Crystal; Method; Energy from the start [eV]
Si: the Si(001) surface with 1 B, 1 Cl and 2 H added, structure 9fad98; PBEsol; -2.71
HfO2: the (−111) surface of monoclinic HfO2 with 1 N and 3 H added, and 2 O removed, structure 42f04b; PBEsol; -1.40
ZrO2: monoclinic ZrO2 with 1 C, 1 N and 1 H added, and 1 O removed, structure fb5844; PBEsol; -2.78